Calculated properties

hexagonal U$_{2}$RhSi$_{3}$ (P6/mmm, no. 191), neutral Rh antisite on the U site (next to 12 Si), vs. pure elements, 36 atoms/cell | HSE06 (remark: doubtful: it includes the strain energy of another functional's geometry) | formation energy 7.83 eV
monoclinic Pd$_{5}$Au (100) surface (C2/m, no. 12), 4.5 Å thick layer | HSE12 (remark: doubtful: it includes the strain energy of another functional's geometry) | surface energy 1.22 J/m²
LaIr3Ni2 (P6/mmm), neutral La-on-Ni antisite, 36-atom cell | HSE06 | density of states within about 0.4 eV of the Fermi level 0.568 states/eV per atom
tetragonal MgZr$_{3}$Ti$_{2}$ (110) surface (P4/mmm, no. 123), 6.4 Å thick layer | r2SCAN | density of states within about 0.2 eV of the Fermi level 1.541 states/eV per atom
hexagonal ZrAuIn (P6$_{3}$mc, no. 186) | r2SCAN | lattice constant a 4.592 Å | lattice constant c 6.924 Å | density 10.59 g/cm³ | mean distance to the nearest neighbour 2.785 Å | shortest distance between two atoms 2.733 Å
trigonal Hg$_{3}$Mg$_{6}$SeS$_{5}$Te$_{3}$ (P31m, no. 157) | AK13 | hole mass (harmonic mean over directions) 0.415 m_e
cubic TiFe$_{4}$Zn (F-43m, no. 216), neutral Fe antisite on the Zn site, vs. pure elements, 24 atoms/cell | r2SCAN (remark: doubtful) | formation energy -0.45 eV
Zr6CI12 (R-3), Br substituting for I (3-fold site), 1 in 24 | r2SCAN | substitution energy -0.57 eV
SrCo2Ga2 (P4/nmm), (100) surface, 4.2 Å film | PBEsol+SOC | work function 2.80 eV
BaAuAgGe2 (I-4m2), (100) surface, 6.9 Å film | TASK | density of states within about 0.2 eV of the Fermi level 0.428 states/eV per atom
Ca2Pt4AuSn3 (P-4m2), neutral Ca-on-Sn antisite (5-fold site), 30-atom cell | MS-B86bl | density of states within about 0.4 eV of the Fermi level 0.403 states/eV per atom
cubic Ba$_{2}$CaFeO$_{6}$ (Fm-3m, no. 225), neutral Ba vacancy, simulation box of 30 atoms | HSE06 | net spin moment of the cell 14 μB | largest spin moment on one atom 2.670 μB
monoclinic Cs$_{2}$SrZn$_{2}$S$_{4}$ (010) surface (C2/m, no. 12), 8.1 Å thick layer | HISS | ionization potential 5.01 eV
tetragonal TiGaAl (I4$_{1}$/amd, no. 141) | r2SCAN | calculated band gap 0.00 eV
RbNaCdO2 (C2/c), (001) surface, 4.8 Å film | HSE06 | electron affinity 1.24 eV
tetragonal AgCuIn$_{2}$Se$_{4}$ (100) surface (I-42m, no. 121), 11.8 Å thick layer | HLE16 | ionization potential 6.83 eV
orthorhombic Sc$_{2}$Ag$_{2}$Al (110) surface (Cmmm, no. 65), 8.4 Å thick layer | r2SCAN | density of states within about 0.2 eV of the Fermi level 0.862 states/eV per atom
monoclinic Ir$_{2}$MnTe$_{6}$ (C2/m, no. 12) | HSE06 | net magnetic moment 0.37 μB per atom
AlB2-type CrB$_{2}$ (P6/mmm, no. 191) | PBEsol | net magnetic moment 0.22 μB per atom
ScTiCo$_{2}$, (110)-oriented slab, approximately 8 Å thick, with Y on the outermost Sc sites | r2SCAN (remark: doubtful) | density of states within about 0.2 eV of the Fermi level 0.599 states/eV per atom | spin polarisation near the Fermi level -11.81 % | largest spin moment on one atom 1.062 μB
monoclinic Hf$_{3}$TiC$_{2}$N$_{2}$ (C2/m, no. 12), neutral Hf vacancy (site 4 of 4), simulation box of 48 atoms | r2SCAN | mean outward shift of the defect site's first shell of neighbours 0.084 Å | largest shift of a host atom 0.090 Å
tetragonal Sr$_{2}$SnSb$_{2}$ (P4/mbm, no. 127) | PBEsol | formation energy -0.75 eV per atom
tetragonal BeGeSb$_{2}$ (110) surface (I-42d, no. 122), 8.2 Å thick layer | PBEsol (remark: doubtful) | work function 4.65 eV
monoclinic Pd$_{2}$Zn$_{3}$Al$_{2}$ (C2/m, no. 12) | PBEsol | volume 14.0 Å³ per atom
triclinic ordered Cd$_{0.375}$Zn$_{0.625}$Te (P1, no. 1), As-for-Te substitution (site 7 of 8), sublattice concentration 1/16 | SevenNet-0+D3(BJ) (machine-learned potential) | substitution energy 0.91 eV
orthorhombic Y$_{5}$Ga$_{2}$Sn (Fmmm, no. 69), Cd-for-Sn substitution, sublattice concentration 1/4 | r2SCAN | substitution energy 1.66 eV
tetragonal TaMoN (P4/nmm, no. 129), Zr-for-Mo substitution, sublattice concentration 1/8 | HSE06 | substitution energy 0.85 eV
YAl3O6 (C2/c) | MACE-MPA-0+D3(BJ) (machine-learned potential) | formation energy -3.38 eV per atom
Hf2IrSi2 (Immm) | LDA | calculated band gap 0.00 eV
fcc Au (0001) surface, 9.8 Å thick layer | HSE06 | density of states within about 0.2 eV of the Fermi level 0.245 states/eV per atom
orthorhombic Sr$_{2}$Ag$_{3}$ZnAl$_{4}$ (C222, no. 21), Li-for-Ag substitution (4-fold site), sublattice concentration 1/9 | PBEsol | density of states within about 0.4 eV of the Fermi level 0.471 states/eV per atom
HfTaSi (P4/nmm), (100) surface, 7.6 Å film | HSE06 (remark: doubtful: it includes the strain energy of another functional's geometry) | surface energy 2.69 J/m²